Compound & Space group & Theory & Result \\
\hline
NaSSeTa & P6₃mc & r²SCAN & average Bader volume of Na 8.9 Å3; average Bader volume of Ta 14.4 Å3; average Bader volume of Se 27.3 Å3; average Bader volume of S 24.9 Å3 \\
NaFeCmWO₆ & P2₁ & r2SCAN+U & magnitude of the spin contribution to the iron magnetic moment in the presence of SOC 3.43 Bohr magnetons; magnitude of the Cm spin magnetic moment with spin-orbit coupling 6.20 Bohr magnetons \\
As₄Pt₄Sr₃ & Pmmm & r²SCAN & imaginary part of the interband dielectric function at 3 eV 8.5; imaginary part of the interband dielectric function at 5 eV 7.0 \\
Br₈Ca₃Rb₂ & C2/m & r2SCAN+rVV10 & bandgap pressure coefficient αP 164 meV/GPa; computed band gap volume deformation potential -2.53 eV; computed slope of the minimum direct gap vs. ln(V/V0) -1.84 eV; B 15.5 GPa \\
Mg₆ScY & P4/mmm & r²SCAN & plasma frequency 4.26 eV; √⟨v_F²⟩ 5.74 ×10⁵ m/s; bulk resistivity × electron mean free path 16.1 ×10⁻¹⁶ Ω m²; smallest principal plasma frequency 4.21 eV; maximum plasma energy ħω_p 4.38 eV; ρλ product along the best axis 15.7 ×10⁻¹⁶ Ω m² \\
F₃HTl & C2/c & r²SCAN & electron effective mass at 2° from the c axis 1.1 m_0; electron effective mass at 2° from the normal to the bc plane 2.2 m_0; electron effective mass along the b axis 9.4 m_0 \\
Rh2MnAl & P4/mmm & r²SCAN & Rh-site Vzz 0.63 ×10²¹ V/m²; EFG asymmetry parameter η at the Rh site 0.26; Mn-site Vzz 0.56 ×10²¹ V/m²; EFG asymmetry parameter η at the Mn site 0.34; size of the Mn NMR quadrupolar coupling CQ 4.47 MHz; highest ν_NQR(Mn) 1.31 MHz \\
Hf₂InPd₃ & Cmmm & r²SCAN & imaginary part of the interband dielectric function at 0.5 eV 67; imaginary part of the interband dielectric function at 0.75 eV 54; imaginary part of the interband dielectric function at 1 eV 38; imaginary part of the interband dielectric function at 1.25 eV 24; imaginary part of the interband dielectric function at 1.5 eV 18; imaginary part of the interband dielectric function at 2 eV 11 \\
Ag₂Ti & P6/mmm & r²SCAN & imaginary part of the interband dielectric function at 0.5 eV 21; imaginary part of the interband dielectric function at 0.75 eV 17; imaginary part of the interband dielectric function at 1 eV 28; imaginary part of the interband dielectric function at 1.25 eV 47; imaginary part of the interband dielectric function at 1.5 eV 44; imaginary part of the interband dielectric function at 2 eV 18 \\
NSnSr & P4/nmm & r²SCAN & average Bader volume of Sr 18.4 Å3; average Bader volume of Sn 25.1 Å3; average Bader volume of N 20.1 Å3 \\
Au₅GeMg & P4/mmm & r²SCAN & size of the Ge NMR quadrupolar coupling CQ 15.5 MHz; highest ν_NQR(Ge) 2.58 MHz \\
BaSrIn2 & P4/mmm & r²SCAN & Ba-site Vzz -4.11 ×10²¹ V/m²; EFG asymmetry parameter η at the Ba site 0.00; size of the Ba NMR quadrupolar coupling CQ 23.5 MHz; highest ν_NQR(Ba) 11.7 MHz; Sr-site Vzz 2.46 ×10²¹ V/m²; EFG asymmetry parameter η at the Sr site 0.00 \\
NiTeO2 & P1 & r2SCAN+U & V/N 16.6 Å³ per atom \\
Sr3SbP & P21/c & r2SCAN+rVV10 shifted to the HSE06 gap & n∞ 2.86; optical dielectric constant 8.19; 589 nm refractive index 3.86; Δn(λ → ∞) 0.071; double refraction for 589 nm light 0.424; photon energy hν at the 1 per micron onset of direct absorption 1.55 eV \\
Ba₂P₂Sc & Ibam & r2SCAN+rVV10 & size of the Sc NMR quadrupolar coupling CQ 18.3 MHz; highest ν_NQR(Sc) 3.87 MHz; P-site Vzz 2.35 ×10²¹ V/m²; EFG asymmetry parameter η at the P site 0.68 \\
CuDySn & P6₃/mmc & r²SCAN & 5d orbital population per Dy atom (occupied states) 2.2; dysprosium 5d band centre (filled states only, Fermi level at zero) -2.48 eV; 3d orbital population per Cu atom (occupied states) 9.7; copper 3d band centre (filled states only, Fermi level at zero) -3.24 eV; 5s orbital population per Sn atom (occupied states) 1.3; tin 5s band centre (filled states only, Fermi level at zero) -7.99 eV \\